DFT results

- Si vacancy with added 2 H near the interface of HfO2 on Si(001), 3.1 Å beneath the top (001) surface of Si in contact with HfO2, interface 1: TASK (remark: one site in one model; one charge is only metastable; the passivant doesn't stay bonded at the defect; includes a wider rearrangement of the stack; its depth differs with its charge; the same calculation in HSE06 missed its lab check) E_t − E_v (+3/+2), Si 1.17 eV, E_t − E_v (+2/+1), Si -1.36 eV
- near-interface H interstitial in SiO2/Si(001), depth of 2.7 Å in amorphous SiO2 from interface 1, 1 O neighbor(s) in charge state +1, 1 Si neighbor(s) in charge state -1: r2SCAN (remark: one site in one model; a metastable level in HSE06; the same calculation in HSE06 missed its lab check) E_t − E_v (0/-1), Si 0.27 eV
- O vacancy near the interface of HfO2 on SiO2 on Si(001), 4.6 Å into amorphous HfO2 from interface 3 (the second SiO2/HfO2 interface), site bonded to 3 Hf: TASK (remark: one site in one model; a metastable level in HSE06; includes a wider rearrangement of the stack; not converged with the cell's size; a lower structure may be missing; the same calculation in HSE06 missed its lab check) E_t − E_v (+2/+1), Si 0.64 eV
- interstitial H near the interface of Si3N4 on Si(111), 0.1 Å into the amorphous Si3N4 from interface 2, bonded to 1 N at charge +1, bonded to 1 Si at charge -1: TASK (remark: one site in one model; the same calculation in HSE06 missed its lab check) E_t − E_v (+1/0), Si 0.25 eV, E_t − E_v (0/-1), Si 0.38 eV
- an O vacancy with added H near the interface of Si4O5N2 on Si(001), 1.5 Å into the amorphous Si4O5N2 from interface 1: HSE06 (remark: one site in one model; the passivant doesn't stay bonded at the defect; this method missed its lab check) E_t − E_v (+1/-1), Si 0.72 eV